Computed values

1. non-crystalline SiO$_2$ with free OH at an areal density of 1.4 nm⁻², etch step (*O)3SiF + HCl(g) → (*O)2SiClF + *OH (HCl breaking the Si-O back bond), Si center, neighbors before reaction F (1.58 Å), O (1.62 Å), O (1.64 Å) and O (1.66 Å), scission of the 1.66 Å bond, 1.45 nm² cell: r2SCAN+rVV10 (remark: one patch of a glass that a learned potential made; one site of one small amorphous model; the surface is metastable, as it has a lower form) Si-Cl distance at the transition state (a bond that the reaction forms) 2.84 Å, O-H distance at the transition state (a bond that the reaction forms) 1.06 Å, chlorine–hydrogen separation in the transition state for the bond that breaks 1.77 Å, silicon–oxygen separation in the transition state for the bond that breaks 1.87 Å
2. Si(100)-(2×1), with one H on each dimer atom, reaction Si-H* + MoOCl4 → Si-Cl* + MoHOCl3, 1.18 nm² cell: r2SCAN+rVV10 d$_{TS}$(Si–Cl) of the bond formed in the reaction 2.23 Å, d$_{TS}$(Mo–H) of the bond formed in the reaction 1.80 Å, Si–H separation at the saddle point for the bond that breaks 1.86 Å, TS imaginary frequency (lower bound) 74 cm⁻¹